Simulation summary

## WNbS₄ in Cm, #8, 2D sheet, 1-layer slab
LDA results
average DOS within approximately ±0.2 eV of the Fermi level: 0.460 states/eV per atom

## WMo2 in Fmmm
PBE results
average DOS within approximately ±0.2 eV of the Fermi level: 0.565 states/eV per atom
average Fermi velocity: 7.417 10⁵ m/s